NbVW2 (F-43m, #216) by HSE06 => energy of formation -0.05 eV/atom
Ba2ZnO2Cl2 (C2/m) by r2SCAN (remark: doubtful) => hole mass (harmonic mean over directions) 2.447 m_e
CaBi (P63/mmc) by PBEsol => volume 33.7 Å³/atom
Ru5GeSi4 (P4/mmm) by HSE06 (remark: doubtful: the k-mesh, or the interpolation on it, may be too coarse) => density of states within about 0.2 eV of the Fermi level 0.084 states/eV per atom